Calculated properties

At the MACE-MPA-0 (machine-learned potential) level, CeAg2CsCl6 in R3, No. 146 shows a volume per atom of 30.6 Å³/atom.
At the r²SCAN level, AuSbSe2 in R-3m, No. 166 shows a ρ of 8.553 g/cm3, a mean nearest-neighbour (NN) spacing of 2.826 Å, a cell length a of 4.087 Å, a c lattice constant of 19.19 Å and an avg. NN distance at the Au site (6 neighbors) of 2.801 Å.
According to G0W0+BSE, NaLaIn2Br6 in R3 (remark: doubtful) has a binding energy Eb of the lowest-energy direct exciton of 1.036 eV, an energy of the first bright exciton of 4.931 eV and a RI at 589 nm (incl. excitons) of 1.926.
At the PBEsol level, AlInS2 in Pnma, No. 62 shows a directional harmonic mean hole mass ⟨1/mh*⟩⁻¹ of 0.528 m_0, an arithmetic mean of the Voigt and Reuss shear moduli of 13.78 GPa, a Hill Young's modulus EH of 34.40 GPa, a Poisson's ratio νH in the Hill approximation of 0.248 and an isotropic aggregate VP of 3.325 km s⁻¹.